Simulation summary

Within r2SCAN, amorphous Fe–B–C (76 at.% Fe, 17 at.% B and 7 at.% C) (remark: a learned potential made the glass) is found to have a density of 7.310 g/cm³, a mean coordination of 12.0, a mean bond length of 2.453 Å and a formation energy of 0.0690 eV/atom.
Within a learned potential, amorphous Si13Sb11Ge5Te71 is found to have a density of 5.167 g/cm³, a number density of 27.96 atoms/nm³ and a mean coordination of 2.659.
Within r2SCAN with HSE06's shift, amorphous Ge24As16Se30Te30 (remark: a learned potential made the glass; this method failed a lab check: Tauc gap, between like materials) is found to have a calculated Tauc gap of 0.833 eV.
amorphous Ti-Zr-O (cation ratio Ti:Zr = 85:15) was studied in r2SCAN+rVV10 (remark: a learned potential made the glass), where its density equals 4.223 g/cm³, its Young's modulus equals 124 GPa, its mean coordination of the cations equals 5.88, its mean bond length equals 1.983 Å and its formation energy equals -3.35 eV/atom.
amorphous Si-B-O-N (cation ratio Si:B = 81:19, N/(N+O) = 0.73) was studied in r2SCAN+rVV10 (remark: a learned potential made the glass), where its density equals 2.798 g/cm³, its Young's modulus equals 200 GPa, its mean coordination of the cations equals 3.83, its mean bond length equals 1.676 Å and its formation energy equals -1.45 eV/atom.
amorphous HfYAlOx (Hf:Y:Al = 58:36:6) was studied in r2SCAN with HSE06's shift (remark: a learned potential made the glass), where its calculated Tauc gap equals 5.58 eV and its refractive index at 633 nm equals 2.033.
Within r2SCAN+rVV10, amorphous Ge15Te85 (remark: a learned potential made the glass) is found to have a density of 5.548 g/cm³, a Young's modulus of 19.2 GPa, a mean coordination of 2.44 and a formation energy of 0.0931 eV/atom.
Within r2SCAN, amorphous Al-Si-B-O-N (cation ratio Al:Si:B = 53:40:7, N/(N+O) = 0.13) (remark: a learned potential made the glass) is found to have a static dielectric constant of 6.76.